DFT results

FeZn (Pm-3m, cubic) by PBEsol (remark: doubtful: the cell is unstable against strain in DFT) → C11 70.19 GPa, C12 151.9 GPa, C44 120.3 GPa
CGePb$_4$Sn$_2$ (Pm, monoclinic) by PBEsol → V/N 26.6 A^3/atom
O$_3$SeZr$_2$ (Pmm2, orthorhombic) by PBE → cell parameter a 3.988 Å, unit-cell parameter b 7.263 Å, cell length c 7.587 Å, D$_{calc}$ 4.676 g/cc, mean nearest-neighbour distance 2.127 Å
In2Ga2PAs3 (Cm) by PBEsol → ΔH$_f$ -0.22 eV per atom